Calculated properties

formula, theory, minimum Hf–neighbor distance d_min [Å]
baddeleyite-type hafnium dioxide, PBEsol, 2.048